First-principles data

With ωB97M-V//r2SCAN+rVV10, we obtain for HfCp2Cl2 adsorbed on amorphous Al2O3 with 7.2 OH per nm² (molecular adsorption, coverage 0.90 nm⁻²) (remark: not checked against measurements; one small patch, and a learned potential made the glass; the surface is metastable, as it has a lower form) a binding energy to the surface (negative if bound) of -1.53 eV.